Simulation summary

1. Ga1 In1 O4 Zn1 [No. 10], pair made of an indium-site vacancy and a hafnium substitutional on indium (V_In–Hf_In), Ga and Zn ordered in rows, charge -1, spin 1/2, on the In site with 6 O at a mean 2.19 Å and the In site with 6 O at a mean 2.19 Å, about C1 symmetry, nucleus: In with 6 O at 2.14 to 2.22 Å, 5.07 Å from the atom with the most spin: hybrid DFT (HSE06) (remark: the isotropic part lacks core polarization) isotropic hyperfine coupling constant a_iso for ¹¹⁵In -5.29 MHz, ¹¹⁵In anisotropic HF coupling A_aniso (A∥ = A_iso + 2A_aniso) 0.25 MHz
2. bixbyite In2O3 [No. 206], iron substitutional on indium (Fe_In), charge 0, spin 5/2, on the In site with 6 O at a mean 2.19 Å, about C2 symmetry, nucleus: In with 6 O at 2.13 to 2.24 Å, 3.82 Å from the atom with the most spin, mean of 2 alike: DD-PBE0 on HSE06 geometries (remark: the isotropic part lacks core polarization) isotropic hyperfine coupling constant a_iso for ¹¹⁵In 2.09 MHz, ¹¹⁵In anisotropic HF coupling A_aniso (A∥ = A_iso + 2A_aniso) 0.67 MHz